Computed values

bare monoclinic ZrO2(-111), surface Zr atom (bonded to 6 O, and to S of the adsorbate; 1.1 Å below the adsorbate-free surface's top heavy atom) beside intact adsorbed EtSH, coverage 0.75 per nm² | r²SCAN+rVV10 | shortest bond length Zr-O: 2.09 Å | longest bond length Zr-O: 2.30 Å | bond length Zr-S (to the adsorbate): 2.82 Å